Calculated properties

AsNb₂O₁₀Sb (space group Pm), biaxially strained by +2.4% in the (001) plane / BLYP (remark: doubtful) / electronic DOS in a window of about ±0.4 eV centered on the Fermi energy: 0.106 states/eV per atom
Co₆MoTa (space group P-6m2), under 2.5 GPa pressure / PW91 / theoretical band gap: 0.00 eV
CuAgCl2 (space group P-4m2), at 3 GPa / GGA-PBE / theoretical minimum direct band gap: 0.417 eV
Mo₃N₄Zr (space group Cmmm) / DFT-LDA / atomic volume: 10.1 Å^3/atom
HfS₂, sheet, uniaxial ε = -1% along the shortest lattice translation / GGA-PBE / IP: 6.36 eV
CdMgSe₄Zn₂ (space group P-42m), biaxially strained by +0.8% in the (110) plane / GGA-PBE (remark: doubtful) / one-third of the trace of the high-frequency dielectric tensor: 6.705 / direction-averaged n(0): 2.589
COTl₂ (space group P3m1) / GGA-PBEsol / atomic volume: 18.2 Å^3/atom
Ga₃InSSe₃ (space group P3m1), biaxially strained by -1% in the (0001) plane / r2SCAN+D3(BJ) / theoretical band gap: 1.33 eV
Ge₄SSe₃ (space group Pm), biaxially strained by -1% in the (001) plane / rev-vdW-DF2 / atomic volume: 22.6 Å^3/atom
Au₄V (space group I4/m) / GGA-PBE (remark: not the ground state) / mass density: 16.22 g/cm³ / mean nearest-neighbour distance: 2.845 Å / lattice constant a: 6.517 Å / lattice parameter c: 4.044 Å / V-site bond length averaged over the 12 nearest neighbours: 2.882 Å; vs lab value: a = 6.4, c = 3.98 Å (Ni4Mo type)
Mo4S7Se (space group Pm), -4.5% biaxial strain in the (001) plane / LDA (VWN) / theoretical band gap: 0.82 eV
monoclinic wolframite NbO₄Sc / GGA-PBEsol / Sc-site bond length averaged over the 6 nearest neighbours: 2.113 Å
GeO₄Si (space group C2), (001) plane strained biaxially by +1.5%, remaining dimensions unchanged / GGA-PBE / theoretical band gap: 3.88 eV
SnGeSb4Te8, sheet, -1.6% uniaxial strain in its plane, at right angles to a shortest lattice vector / HSE (remark: doubtful) / EA: 4.91 eV
O₈Ti₃Zr (space group C222) / SevenNet-0 (machine-learned potential) / atomic volume: 12.5 Å^3/atom
kyanite (Al₂O₅Si), under 1.5 GPa pressure / HSEsol / theoretical band gap: 7.70 eV; vs lab value: Al2O5Si (kyanite, P-1) at ambient pressure: band gap 9.4 eV (300 K, normal-incidence specular reflectance)
C₅GeSi₄ (space group Cm) / GGA-PBE / minimum first-shell coordination distance d_min of Si: 1.885 Å / largest Si–ligand distance in the first coordination shell: 1.908 Å
HfO₆SnSr₂ (space group P4/mmm) / DFT-LDA / theoretical band gap: 2.99 eV
R8 Si, biaxially strained by -0.5% in the (0001) plane / spline MEAM (force field) (remark: doubtful: this method may have relaxed the cell to another structure than the given one) / frequency of the lowest Γ-point optical mode (negative values denote imaginary frequencies): 264.8 cm⁻¹
BaSrNBr (space group R3m), -1.2% uniaxial strain along [0001] / HSE06@PBE / theoretical minimum direct band gap: 2.541 eV
As₂In₅PSb₂ (space group Cm) / GGA-PBE / mass density: 5.258 g/cm³ / mean nearest-neighbour distance: 2.686 Å / lattice constant a: 23.22 Å / b-axis lattice constant: 4.470 Å / lattice parameter c: 6.314 Å / β (conventional cell): 105.8 °
AgAs₄Sn₂Tl (space group I-4), under 3 GPa pressure / GGA-PBE / atomic volume: 27.9 Å^3/atom
Li2BeSiO4 (space group Pc), +1.5% uniaxial strain along [010] / HSE06@PBE / theoretical band gap: 7.84 eV
Al₄AsSb₃ (space group R3m), biaxially strained by +3% in the (0001) plane / GGA-PBE / atomic volume: 30.0 Å^3/atom